{"compound": "tetragonal CsBe4As3", "space_group": "P4/mmm", "system": "[001] axis strained uniaxially by +1.5%", "method": "HSE", "atomic volume [Å3/atom]": 18.9}